According to DFT (PBEsol), the La6ZnBi2 (10-10) surface (#189) (15.0 Å thick) has a density of states within about 0.2 eV of the Fermi energy of 1.547 states/eV per atom.

According to hybrid DFT (HSE06), the NbNiB2 (001) surface (#62) (8.1 Å thick) has a density of states within about 0.2 eV of the Fermi energy of 0.430 states/eV per atom.

At the hybrid DFT (HSE06) level, the VSnS4 (110) surface (#74) (9.8 Å thick) shows a density of states within about 0.2 eV of the Fermi energy of 0.096 states/eV per atom and a highest spin magnetic moment among all atomic sites of 1.458 μ_B.

According to hybrid DFT (HSE06), the NiAs-type IrSb (11-20) surface (10.0 Å thick) has a density of states within about 0.2 eV of the Fermi energy of 0.318 states/eV per atom.

At the hybrid DFT (HSE06) level, Co3Zn (#123) (remark: doubtful: the cells may be in different spin or electronic states, so their differences needn't come from the stated change) shows a density of states within about 0.2 eV of the Fermi energy of 0.331 states/eV per atom, a spin polarization P close to the Fermi level of -41.14 % and a highest spin magnetic moment among all atomic sites of 2.020 μ_B.

According to WC, Zn3Sb2 (P-1) has a density of states within about 0.2 eV of the Fermi energy of 0.036 states/eV per atom.

At the HISS level, the Co2Sn3 (0001) surface (#194) (6.3 Å thick) (remark: doubtful) shows a density of states within about 0.2 eV of the Fermi energy of 0.287 states/eV per atom.

At the rev-vdW-DF2 level, the Sc2PdAg (110) surface (#225) (4.7 Å thick) shows a density of states within about 0.2 eV of the Fermi energy of 1.049 states/eV per atom.

According to DFT (r2SCAN), the BaInP (110) surface (#129) (9.6 Å thick) has a density of states within about 0.2 eV of the Fermi energy of 0.241 states/eV per atom.

At the hybrid DFT (HSE06) level, TiNb2C2 (#15) shows a density of states within about 0.2 eV of the Fermi energy of 0.497 states/eV per atom.

According to HISS+SOC, the CaMgAu2 (110) surface (#123) (9.7 Å thick) (remark: doubtful) has a density of states within about 0.2 eV of the Fermi energy of 0.333 states/eV per atom.

At the DFT (r2SCAN) level, Nb3PdS6 (#148) shows a density of states within about 0.2 eV of the Fermi energy of 0.705 states/eV per atom.